Computed values

crystal; symmetry; functional; net magnetic moment μ [μB per atom]
Zn2SbN3; Imm2; r²SCAN+rVV10; 0.00
Mn2Co2Ni2SnGe; Pmmm; DFT-r2SCAN; 1.35
K2NaAlAs2; Ibam; r²SCAN+rVV10; 0.00
MgPtO2(OH)2; P63/m; DFT-r2SCAN; 0.00
Sn2Nb2O7; C2/c; DFT-r2SCAN; 0.00
orthorhombic Be2B2O5; Ima2, orthorhombic; DFT-r2SCAN; 0.00
monoclinic Ga8CuAg15B8O32; C2, monoclinic; r²SCANh; 0.00
triclinic Ta6Sr5O20; P-1, triclinic; r²SCAN+rVV10; 0.00